Compound, Space group, System, Theory, Remark, Result, lab value
BiSbSe3, #160, "two-dimensional (2D) nanosheet, 1 layer", DFT-HSE06, doubtful, ionization potential 5.99 eV, -
beta-Si3N4, P63/m, "Sb substituting for Si, 1 in 12", DFT-PBEsol, doubtful, cell spin magnetic moment 0.500 μB; largest atomic spin magnetic moment 0.133 μB, -
cubic cobalt hexafluorozirconate, -, "Sc-for-Zr substitution, 1 in 4", r²SCAN+rVV10, "doubtful: the cells may be in different spin or electronic states, so their differences needn't come from the stated change", density of states within about 0.4 eV of the Fermi energy 0.380 states/eV per atom, -
rock-salt scandium nitride, -, "(110) surface, 12.8 Å film", DFT-PBEsol, -, electron affinity 3.23 eV, -
beta-cesium chloride, -, "(110) surface, 12.2 Å film", MS2, -, electron affinity 0.87 eV, -
cinnabar (mercury sulfide), -, "N-for-S substitution, 1 in 12", PBE+D3(BJ), -, substitution energy E_sub 3.66 eV, -
LiNbO3-type magnesium metasilicate, -, "(11-20) surface, 9.8 Å film", DFT-HSE06, -, theoretical energy band gap 5.05 eV, "bulk MgSiO3 (enstatite, Pbca): band gap = 8.8 eV (300 K, normal-incidence specular reflectance)"
α-Ti, P63/mmc, "(0001) surface, 9.3 Å film", DFT-r2SCAN, -, density of states within about 0.2 eV of the Fermi energy 1.601 states/eV per atom, -
Cs3LaLu2S6, C2/m, -, DFT-HSE06, -, theoretical energy band gap 3.09 eV, -
"silver(I,III) oxide", #14, "(001) surface, 10.7 Å film", DFT-PBE, -, E_vac − EF 5.86 eV, -
cerium trialuminide, -, "slab cut parallel to the (111) plane, about 10 Å thick, with La for the outermost Ce", DFT-PBEsol, -, average distance from each atom to its closest neighbor 2.869 angstrom; vertical distance between the top and bottom atoms 7.911 angstrom; nearest-neighbour separation between a substitutional atom and the host film 3.071 angstrom, -
platinum digermanide, #58, -, DFT-r2SCAN, -, formation energy per atom -0.33 eV per atom, -
HfThSi2O8, #119, -, LAK, -, directionally averaged hole effective mass (harmonic mean) 1.269 m0, -
In3GaTe2Se2, #8, -, PET-OMat-S+D3(BJ) (machine-learned potential), -, formation energy per atom -0.38 eV per atom, -
MnFe6, C2/m, -, DFT-PBE, doubtful, volume per atom 10.9 Å3/atom, -
Fe5Ni, Cmmm, "(100) surface, 4.0 Å film", DFT-PBE, -, average distance from each atom to its closest neighbor 2.403 angstrom; separation of the film's two opposite outermost atomic planes 2.040 angstrom; shortest interatomic distance 2.384 angstrom, -